## shandite-type Pd3Tl2S2
PBEsol, at 300 K with vibrations results
V(300 K) from PBEsol including phonons: 19.75 A^3/atom

## NaAlSe2 (space group #140)
r2SCAN+rVV10 results
lowest optic-mode frequency ω_opt,min: 75 1/cm
highest optical phonon frequency for q → 0 including the nonanalytic term: 413 1/cm
frequency ω for in-phase motion of sodium and its periodic copies: 117 1/cm

## Ba3Ti2GeO9 (space group #8)
a fit to the RPA's screening (on r2SCAN's bands) results
range-separation parameter: 1.44 Å⁻¹

## PbTi(BO3)2 (space group #148)
HSE06 results
optical dielectric constant: 4.26
frequency of the lowest Γ-point optical mode: 58 1/cm
highest optical phonon frequency for q → 0 including the nonanalytic term: 1393 1/cm

## K2TiWN4 (space group #82)
HSE06 results
E_form: -0.82 eV per atom

## SrCaPd2N2 (space group #47)
r2SCAN+rVV10 results
ρ: 5.90 g/cc
energy relative to the most stable decomposition products: 101 meV atom⁻¹
cohesive energy E_c: 4.39 eV per atom
density of states at the Fermi level: 0.48 per eV per atom

## Na2(BF4)(BH4) (space group #111)
r2SCAN results
E_form: -1.75 eV per atom

## W2PSe4Cl3 (space group #146)
an independent-particle absorption spectrum (r2SCAN+rVV10, shifted to HSE06's gap) results
589 nm birefringence: 1.114
refractive index at 589 nm: 3.24
calculated blueshift of the optical absorption onset from the electronic band gap: 0.00 eV

## titanium(IV) oxyhydroxide (TiO(OH)2) (space group #55)
r2SCAN results
optical dielectric constant: 5.09
lowest optic-mode frequency ω_opt,min: -335 1/cm
highest optical phonon frequency for q → 0 including the nonanalytic term: 3343 1/cm
maximum principal refractive index n_max: 2.75
largest principal Born effective charge of Ti: 10.48 e

## Sc2B2O5F2 (space group #65)
HSE06 results
calculated band gap: 6.58 eV

## YMg5Pt (space group #123)
PBEsol results
ρ: 4.29 g/cc
density of states at the Fermi level: 0.66 per eV per atom

## BaCa2Bi2 (space group #36)
r2SCAN+rVV10 results
average volume per atom: 37.5 A^3/atom